Calculated properties

Formula	Space group	Case	Theory	Remark	Result
Li2LaNi	Cmcm	-	GGA-PBEsol	-	average DOS within approximately ±0.2 eV of the Fermi level 0.641 states/eV per atom
xenon tetrafluoride	I4/m	+1.5% shear deformation between [001] and [110]	r2SCAN+D3(BJ)	-	strain energy 0.058 meV atom⁻¹; shear component of the stress tensor 0.081 GPa
Ge3Mo4SiZr4	Pm	-	GGA-PBEsol	-	θD from the mean sound velocity 449.3 K
F5PdTl2	P4/mmm	-	SevenNet-l3i5 (machine-learned potential)	-	E_form -1.6 eV atom⁻¹
C14H4Br6N4	P-1	-	HSE06+D3(BJ)	-	bulk modulus 12 GPa
AlBa2Zn7	P-4m2	-	SevenNet-0 (machine-learned potential)	-	c44 14.08 GPa; Poisson's ratio (Hill) 0.370; longitudinal wave speed cL in a polycrystal 2.999 km s⁻¹; shear sound speed (polycrystalline) 1.364 km s⁻¹; θD from the mean sound velocity 161.9 K
Co3RuSi8	Cmmm	P = 4 GPa	DFT-LDA	-	average DOS within approximately ±0.4 eV of the Fermi level 0.401 states/eV per atom
Mg6Pb2SSe7	Cm	-	GGA-PBEsol	doubtful: it relaxed to a cell whose proportions differ from the given one's by over 8%	mean atomic volume 22 Å³ per atom
PtAu8	I4/mmm	-	optPBE-vdW	-	average DOS within approximately ±0.2 eV of the Fermi level 0.301 states/eV per atom
Nb2PdS4	C2/m	-	r2SCAN meta-GGA	without LO-TO splitting	ω_max(Γ) 393 cm⁻¹
okayamalite (B2Ca2O7Si)	-	[100] axis strained uniaxially by -2%	r2SCAN meta-GGA	-	calculated minimum direct band gap 6.768 eV
InO4W	P-3m1	under biaxial strain of -3% in the (10-10) plane, other dimensions fixed	GGA-PBEsol	doubtful	hole effective mass mh* harmonically averaged over directions 3.241 m₀
F6ITl	R-3m	keeping the CsIF6 lattice	r2SCAN meta-GGA	-	median optical transition energy E_med 8.262 eV
B3InN2P2	Pmm2	biaxially strained by -3% in the (010) plane	mBJ	-	calculated E_gap 0.0 eV
AlH6Lu	R-3m	P = 2 GPa	HSE06 hybrid DFT	-	(V − V0)/V0 -2.360 %
NbNi4	I4/m	-	GGA-PBEsol	-	E_form -0.2 eV atom⁻¹
C2H2BClF3N	P-1	P = 1 GPa	rVV10	-	calculated E_gap 4.4 eV
Li2NbO6Ta	R3	-	GGA-PBEsol	-	mean atomic volume 11 Å³ per atom
C26H16Se2	P21/c	-	vdW-DF2	doubtful	CBM effective mass 1.54 m₀
Mg2PbSe2SnTe2	P3m1	-	DFT-LDA	-	calculated E_gap 0.9 eV
Ag5GaMn2	P2/m	-	GGA-PBEsol	-	E_form 0.2 eV atom⁻¹
S2SeY2	Imm2	-	r2SCAN meta-GGA	-	energy relative to the Immm ordering 31.60 meV atom⁻¹
LuO6RuSr2	P4/mmm	-	LAK	not the ground state	net spin moment 0.3 μB per atom
O6Pb2ScTa	P4/mmm	-	r2SCAN meta-GGA	doubtful	CBM effective mass 0.47 m₀